DFT results

Q: What does r²SCAN give for BaHfPt in P4/nmm?
A: The modulus of the hafnium nuclear quadrupole coupling e²Qq/h is 1525 MHz, the max. NQR freq. (Hf) is 327 MHz, the main component Vzz of the EFG tensor at Pt is -11.7 ×10²¹ V/m² and the asymmetry parameter η of the Pt EFG tensor is 0.00.

Q: What does r²SCAN give for AuBi2Ni in P-3m1?
A: The modulus of the gold nuclear quadrupole coupling e²Qq/h is 245 MHz and the max. NQR freq. (Au) is 122 MHz.

Task: estimate the r²SCAN result for BaO9Re2Sr2 in R-3m.
Answer: modulus of the strontium nuclear quadrupole coupling e²Qq/h 4.36 MHz, max. NQR freq. (Sr) 0.726 MHz, main component Vzz of the EFG tensor at Re -2.18 ×10²¹ V/m², asymmetry parameter η of the Re EFG tensor 0.45, modulus of the rhenium nuclear quadrupole coupling e²Qq/h 102 MHz and max. NQR freq. (Re) 29.7 MHz

Q: What does r²SCAN give for AuIrSr5 in C2/c?
A: The modulus of the gold nuclear quadrupole coupling e²Qq/h is 95.9 MHz and the max. NQR freq. (Au) is 50.9 MHz.

Task: estimate the r²SCAN result for Y2NiAuAl6 in P4mm.
Answer: modulus of the gold nuclear quadrupole coupling e²Qq/h 11.4 MHz and max. NQR freq. (Au) 5.70 MHz

Task: estimate the r²SCAN result for Al4AuBa2In3 in P-4m2.
Answer: modulus of the gold nuclear quadrupole coupling e²Qq/h 150 MHz and max. NQR freq. (Au) 75.0 MHz

Task: estimate the r²SCAN result for CsAuO2 in Cmcm.
Answer: modulus of the gold nuclear quadrupole coupling e²Qq/h 189 MHz and max. NQR freq. (Au) 102 MHz

Task: estimate the r²SCAN result for OsPZr in Pnma.
Answer: modulus of the osmium nuclear quadrupole coupling e²Qq/h 155 MHz, max. NQR freq. (Os) 78.1 MHz and asymmetry parameter η of the P EFG tensor 0.11

Q: What does r²SCAN give for Ba2IrAu3Sn4 in P-4m2?
A: The modulus of the iridium nuclear quadrupole coupling e²Qq/h is 72.1 MHz and the max. NQR freq. (Ir) is 36.0 MHz.

Task: estimate the r2SCAN+rVV10 result for HfHgS2 in P3m1.
Answer: modulus of the hafnium nuclear quadrupole coupling e²Qq/h 220 MHz and max. NQR freq. (Hf) 47.2 MHz

Task: estimate the r²SCAN result for AuBa2Ga3Pd4 in P-4m2.
Answer: modulus of the gold nuclear quadrupole coupling e²Qq/h 105 MHz and max. NQR freq. (Au) 52.6 MHz

Task: estimate the r²SCAN result for Ir3Mo in P6_3/mmc.
Answer: modulus of the iridium nuclear quadrupole coupling e²Qq/h 75.2 MHz and max. NQR freq. (Ir) 38.4 MHz